Simulation summary

## V2Ir9Zn [P4/mmm, No. 123], Ga_Zn center, substituted fraction x = 1/4
r2SCAN meta-GGA results
mean density of states in a window of roughly ±0.4 eV centred on E_F: 0.714 states/eV per atom

## In5GaP3As3 [Pmm2, No. 25], neutral V_In center (site 4 of 5), 24-atom supercell, elemental reference states
r2SCAN meta-GGA results
formation energy: 3.9 eV

## V5As3 [C2/c, No. 15]
r2SCAN meta-GGA results
cell length a: 10.62 angstrom
lattice parameter b: 9.427 angstrom
unit-cell parameter c: 4.879 angstrom

## Hf2SnSe6, neutral V_Se center in a sheet, 36-atom supercell
HSEsol results
ionization energy: 6.3 eV